DFT results

Compound  System  Method  Remark  Result
H diffusion along the coincidence-site-lattice interface between Cu(111) and Ta-terminated WC-structured TaN(0001)  matched at 4:3 surface cells, rotated by 30°, TaN strained by -0.6% and -0.6%  RPBE  the same calculation in r2SCAN missed its lab check; an idealized interface  segregation energy referenced to the solute's lowest-energy site in bulk Cu (negative values favor segregation) -0.66 eV
Ni at the Σ9 (111)/(-1-15)[1-10] asymmetric tilt grain boundary in fcc Cu  1.0 solute atoms per nm²  RPBE  the same calculation in r2SCAN missed its lab check; a lower structure may exist; the solute's site lies off the boundary plane  E_seg at the most stable site (reference: most stable site in bulk Cu, negative = bound) -0.01 eV